DFT results

| crystal | symmetry | case | theory | remark | result |
|---|---|---|---|---|---|
| beta-gallia | #12 | oxygen-hafnium pair (O(i)–Hf(Ga)), ground-state structure at each charge state q | DFT-HSE06 | not checked against measurements | relaxation volume ΔV_rel of the +1 charge state, Fermi energy at the valence band edge 14.8 Å³; defect relaxation volume in charge state +1 at EF = E_CBM 22.2 Å³; ∂E^f/∂ε_biax, (001) plane, tensile ε > 0, q = +1, EF = VBM -213 meV/%; strain sensitivity of the charged-state formation energy at the VBM, q = +1, uniaxial tensile stress along [100], signed per unit tensile strain -25 meV/% |
| bare Si(001) slab with the (2×1) reconstruction | - | gain peak (mostly the symmetric Ge-H stretch of GeH2 bonded to two Ge) in the infrared difference spectrum (after less before, reacting groups only, field normal to the surface, 20 cm-1 line width) of the step Ge2H6(g) → Ge2H5* + H* (at the two atoms of one dimer (bare Si and bare Ge)), cell area 2.4 nm² | r2SCAN+rVV10 | not checked against measurements; the product may have lower forms | ΔIIR gained per cell (equal-height single line) 20 km/mol |
| first-order saddle point on the gas-phase protolysis pathway from NbCl4I + HI to NbCl3I2 + HCl | - | via the spin-singlet route | ωB97X-D3(BJ) | - | imaginary-mode wavenumber (magnitude) 637 1/cm; sum of Hirshfeld charges on the atoms of the first reactant -0.03 e |
| Mo diffusion along the coincident-site Rh(111)/SiO2(0001) heterointerface (O-terminated α-quartz SiO2) | - | 13:4 coincidence cell, rotation angle 13.9°, SiO2 strained by -1.5% and -1.5% | DFT-PBEsol | the same calculation in r2SCAN missed its lab check; an idealized interface; metastable, as the host can rebuild around the defect; not relaxed in its magnetic state | total activation energy for diffusion along [-101] 3.14 eV; total activation energy for diffusion along [1-21] 3.14 eV; activation energy in the easiest direction minus the bulk value -1.10 eV; effective boundary activation energy with segregation, Qgb + E_seg, minus the bulk activation energy (lowest-Q direction) -2.18 eV |
| ZrSiO4 | I41/amd | P on O's site, in the growth that favours it most, with chemical potentials relative to the elements of 0 eV for P and -4.11 eV for O | r2SCAN with HSE06 band edges | not checked against measurements | defect formation energy ΔHD,q (q = +2, EF = EV) -1.20 eV; defect formation energy ΔHD,q (q = +1, EF = EV) 1.34 eV; defect formation energy ΔHD,q (q = 0, EF = EV) 4.66 eV; defect formation energy ΔHD,q (q = -1, EF = EV) 8.57 eV; defect formation energy E^f for a mid-gap Fermi level 4.56 eV |
| glassy CaMgSi2O6 | - | reaction Ca-O + HF → Ca-F + H-O of one molecule with one Ca-O bond, at one 2.29 Å bond picked for a low transition state, with the attacked Ca bonded to 7 O, and the leaving O to 1 Si, 1 Mg and 1 Ca at angles of 93° and 143° to the bond | rev-vdW-DF2 on r2SCAN+rVV10 geometries | the same calculation in r2SCAN+rVV10 missed its lab check on reaction energies; a learned potential made the glass; other bonds change too; the search is unsure in glasses with a metal; the molecule falls apart with no barrier; includes a lasting rearrangement of the glass | ΔE_rxn (vs. free molecule + empty glass, negative = favourable) -1.61 eV |
| InGaZnO4 | P2/m | interstitial O next to interstitial O, with its cations ordered, net spin 0 μB at charge 0 and 1 μB at charge -1, in a metastable form at charge 0 | DFT-HSE06 | a lower electronic state was found; it has rearranged away from the named sites; one charge is never the lowest (negative U); the pair isn't bound at some charges; such values missed their lab check | lattice relaxation energy in charge state 0, starting from the relaxed structure of charge state -1 2.60 eV |
| h-boron nitride | #194 | oxygen-boron pair (O(N)–B(N)), defect charge -1, lattice constants taken from experiment | DFT-r2SCAN | such values missed their lab check, which had only other elements | initial-state chemical shift of the boron 1s binding energy for one atom 0.8 Å from the centre of the defect, referenced to the perfect lattice -1.42 eV; initial-state chemical shift of the boron 1s binding energy for one atom 1.3 Å from the centre of the defect, referenced to the perfect lattice -6.69 eV; initial-state ΔEB(B 1s), defective minus perfect crystal, for a single atom 2.0 Å from the defect centre (lower signed value of 2 site types there) -2.41 eV; B 1s BE(defective) − BE(pristine), initial state only, single atom, higher-valued of 2 kinds of site at 2.0 Å from the defect centre 0.71 eV; B 1s EB(defective) − EB(pristine), initial state only, single atom, 3rd highest value of 3 kinds of site at 2.7 Å from the defect centre -2.50 eV; initial-state B 1s core-level shift (ΔBE) from pristine bulk for one atom in the shell 2.7 Å from the defect center, ranked 2nd of the shell's 3 site classes by decreasing value -1.51 eV |